DFT results

| crystal | space group | case | theory | remark | ΔE‡_diss(NH₃*, r²SCAN) [eV] | r2SCAN energy of NH₃ fragments coadsorbed on neighboring sites [eV] | TS energy for NH₃ bond scission calculated with the r2SCAN meta-GGA [eV] |
|---|---|---|---|---|---|---|---|
| Sc5Zr3N8 | R-3m | (01-12) surface | DFT-r2SCAN | on the Sc3ZrN4 side of (01−12), nearest to N and Zr | 0.59 | -0.43 | -0.102 |